## gas-phase ion-pair formation e⁻ + As(tBu)Cl2 → AsCl2⁻ + tBu⁺ + e⁻
CCSD(T)//ωB97X-D3(BJ) results
remark: not checked against measurements; a ground state's spin is unsure
thermochemical threshold at 0 K: 7.58 eV

## Mo(CO)6 on the wurtzite ZnO(10-10) facet, hydroxylated with 3.0 terminal and 3.0 bridging OH per nm² and carrying 3.0 H2O per nm², adsorbed without dissociation, 0.75/nm²
r2SCAN+rVV10 results
remark: not checked against measurements
E_ads (negative for stable adsorption): -0.57 eV

## OH on Se's site in free-standing monolayer PdSe2 (pentagonal)
HSE06 hybrid DFT results
remark: a hybrid suits the metal reservoir poorly; not checked against measurements
formation energy when neutral (from O2 gas, H2 gas and solid Se): -0.10 eV

## elementary step CH3C(CH3)N* + * → CH3C(CH2)N* + H* on Ni(111)
rev-vdW-DF2 results
C–H distance in the transition state, breaking bond: 1.55 Å
rigid-slab imaginary frequency at the first-order saddle point, given as a positive number: 1000 cm^-1
q_ads(TS), net Bader charge: -0.63 e
zero-point energy correction to the forward activation energy: -0.17 eV